First-principles data

formula	space group	theory	electron-phonon coupling strength calculated with r2SCAN for 0.05 added electrons per atom	logarithmic average phonon frequency ω_log at a doping of 0.05 electrons per atom in r2SCAN [meV]	r2SCAN superconducting transition temperature from anisotropic theory with 0.05 added electrons per atom [K]	r2SCAN superconducting Tc for n-type doping of 0.05 electrons/atom [K]
SrGeO3	Pm-3m	r²SCAN	0.36	55.7	1.3	1.3
CaLa2Ta2N6	I4/mmm	r²SCAN	0.30	25.1	0.1	0.1